SrCN2 (space group R-3m), on the lattice of CaCN2
functional: optB88-vdW
electron effective mass: 0.56 mₑ

smithsonite (ZnCO3) (space group R-3c), +1.5% biaxial strain in the (10-10) plane
functional: PBE
electron effective mass: 0.66 mₑ

W4Se3Te5 (space group P3m1), +0.8% biaxial strain in the (0001) plane
functional: rev-vdW-DF2
remark: doubtful
electron effective mass: 0.54 mₑ

ordered In₀.₆Al₀.₄P₀.₄Sb₀.₆ (space group Imm2)
functional: PBE
remark: doubtful: the gap is so narrow that the bands may be inverted
electron effective mass: 0.03 mₑ

SnWS₅ (space group C2), applied [010]–[100] shear of +1.5%
functional: PBE
remark: doubtful: the cells may differ in a second way, such as a distortion that only some of them made, so their differences needn't come from the stated change
electron effective mass: 0.60 mₑ

CdZn3S4 (space group P3m1), +4.5% shear strain between [0001] and [11-20]
functional: revPBE+D3(BJ)
electron effective mass: 0.17 mₑ

ZnSnO₂ (space group P4mm), under 2 GPa pressure
functional: LDA
electron effective mass: 0.42 mₑ

Be₃ZnO₄ (space group Amm2)
functional: PBEsol
electron effective mass: 0.47 mₑ

ordered In₀.₇₅Ga₀.₂₅Se (space group P3m1), -1.5% uniaxial strain parallel to [11̄00]
functional: PBE+D3(BJ)
electron effective mass: 0.08 mₑ

Rb₄Si₂GeCS₂ (space group Cm), +2.4% uniaxial strain parallel to [100]
functional: PBEsol+D3(BJ)
electron effective mass: 0.63 mₑ

W3S5Se, sheet
functional: BLYP
electron effective mass: 0.33 mₑ

YGaN2 (space group P-4m2)
functional: LDA
electron effective mass: 0.23 mₑ

ordered ZnZr₀.₅Ti₀.₅O₃ (space group C2/m), (001) plane strained biaxially by +2%, remaining dimensions unchanged
functional: PBEsol
electron effective mass: 1.17 mₑ

ordered Ge₀.₂₅Si₀.₇₅O₂ (space group C2)
functional: PBEsol
electron effective mass: 0.60 mₑ

InGaAl₄As₆ (space group C222), (001) plane strained biaxially by +2.4%, remaining dimensions unchanged
functional: PBEsol
electron effective mass: 0.06 mₑ

ordered GeS₀.₂₅Se₀.₇₅ (space group Pm), (001) plane strained biaxially by +2%, remaining dimensions unchanged
functional: rev-vdW-DF2
electron effective mass: 0.25 mₑ

orthorhombic ZnSiN2 (space group Pna21)
functional: SCAN
electron effective mass: 0.32 mₑ

hexagonal lanthanum oxide, -1.6% equibiaxial strain in (0001)
functional: PBEsol
electron effective mass: 1.27 mₑ

LuScTa2O8 (space group P2), -0.75% biaxial strain in the (001) plane
functional: PBE
remark: doubtful
electron effective mass: 1.92 mₑ

Zn5S2Se2Te (space group R3m)
functional: PBE
remark: doubtful: the gap is so narrow that the bands may be inverted
electron effective mass: 0.10 mₑ

ordered Ge₀.₇Si₀.₃ (space group R3m)
functional: r2SCAN
electron effective mass: 0.23 mₑ

c-boron nitride
functional: MS2
electron effective mass: 0.37 mₑ

tellurium monoiodide, sheet, ε_biax = -0.75% in plane
functional: PBE+D3
electron effective mass: 0.21 mₑ

silica (space group P1), +0.5% equibiaxial strain in (001)
functional: LDA
electron effective mass: 2.15 mₑ
lab value: SiO2 (amorphous): electron mass 0.5 m_e (film, tunnelling effective mass, thermally grown thin oxide, Fowler-Nordheim tunnelling)